Q: What does r2SCAN+rVV10 give for scandium and vanadium co-doped tetragonal-phase Hf0.5Zr0.5O2 (P42/nmc), at 9.38% and 9.38% of cation sites, respectively (zero external stress, random alloy modelled by one Hf13Zr13Sc3V3O64 SQS) (remark: the tetragonal cell is distorted, and is tetragonal only on average)?
A: The average Z*_Born(Sc) is 4.11 e, the average Z*_Born(Hf) is 5.37 e, the average Z*_Born(Zr) is 5.44 e, the average Z*_Born(V) is 5.01 e and the average Z*_Born(O) is -2.62 e.

Task: estimate the r2SCAN+rVV10 result for cation–anion codoped Pca2₁ ZrO2 (Sc on 6.25% of cation sites, H on 3.12% of anion sites) (zero external stress, random alloy modelled by one Zr30Sc2O62H2 SQS).
Answer: average Z*_Born(Sc) 3.93 e, average Z*_Born(Zr) 5.35 e, average Z*_Born(O) -2.68 e and average Z*_Born(H) -0.99 e

Q: What does r2SCAN+rVV10 give for scandium and phosphorus co-doped tetragonal-phase Hf0.5Zr0.5O2 (P42/nmc), at 6.25% and 6.25% of cation sites, respectively (zero external stress, random alloy modelled by one Hf14Zr14Sc2P2O64 SQS) (remark: the tetragonal cell is distorted, and is tetragonal only on average; the cell is held, and may deform if free)?
A: The average Z*_Born(Sc) is 4.01 e, the average Z*_Born(Hf) is 5.26 e, the average Z*_Born(Zr) is 5.34 e, the average Z*_Born(P) is 4.06 e and the average Z*_Born(O) is -2.57 e.